Computed values

Calculations on Na4Hg3O4 (space group P4/mmm) with HSE06 hybrid DFT yield a calculated smallest direct gap of 1.48 eV.

Calculations on K2MnMo2O8 (space group P1) with r²SCAN+U yield a calculated smallest direct gap of 3.14 eV.

With HSE06 hybrid DFT, we obtain for LuBi2O4Br (space group P4/mmm) a calculated smallest direct gap of 2.78 eV.

With HSE06 hybrid DFT, we obtain for Ba2AgH5 (space group P4/mmm) a calculated smallest direct gap of 0.80 eV and a density ρ of 4.80 g cm⁻³.

With HSE06 hybrid DFT, we obtain for IrSeI (space group Pnma) a calculated smallest direct gap of 0.88 eV.

Calculations on WF3 (space group C2/m) with HSE06+D3 yield a calculated smallest direct gap of 3.63 eV and a density ρ of 7.55 g cm⁻³.

With HSE06 hybrid DFT, we obtain for CdI2-type VCl2 a calculated smallest direct gap of 4.33 eV.

With HSEsol, we obtain for Li2BaGeSe4 (space group I-42m) a calculated smallest direct gap of 2.19 eV, a density ρ of 4.49 g cm⁻³ and a signed distance to the hull of all other phases (positive above) of -30 meV atom⁻¹. Measurements on Li2BaGeSe4 (I-42m) find a band gap of 2.4 eV (tetragonal) and a density of 4.431 g/cm³ (tetragonal, calculated from X-ray cell).

With HSE06 hybrid DFT, we obtain for Ba3MoO6 (space group R-3) a calculated smallest direct gap of 3.79 eV.

Calculations on BiSnBr2 (space group P21/m) with HSE06 hybrid DFT yield a calculated smallest direct gap of 0.67 eV.

With HSE06 hybrid DFT, we obtain for LiNiRuF6 (space group P312) a calculated smallest direct gap of 2.78 eV.

With HSE06 hybrid DFT, we obtain for BaZn3SnN4 (space group Cm) a calculated smallest direct gap of 1.53 eV.